Computed values

When a tin adatom on iridium (100) is calculated with r²SCAN+rVV10, the shortest adatom–Ir bond length at the global-minimum site is 2.74 angstrom, the adatom z coordinate at its ground-state site, with the clean surface's topmost atom at z = 0 is 1.96 angstrom, the q_Bader at the most stable adsorption site is 0.65 e and the adatom local spin magnetic moment, magnitude, by Hirshfeld analysis at the energetically most favorable site is 0.00 Bohr magnetons.